DFT results

Br2 Cl4 K1 Pb1 Rb1 Sn1 (P-1) by r2SCAN+rVV10 -> enthalpy of formation -1.59 eV/atom
AlTaN2 (aluminum tantalum nitride) (P63/mmc), (10-10) facet by r2SCAN -> E_surf 2.54 J/m^2
Pr3Sm2Ge3 (praseodymium samarium germanide) (P4/m), (111) facet by r2SCAN -> E_surf 1.00 J/m^2
As4 Cs2 In2 K2 Mg1 (Pccm) by HSE06 -> calculated E_gap 1.47 eV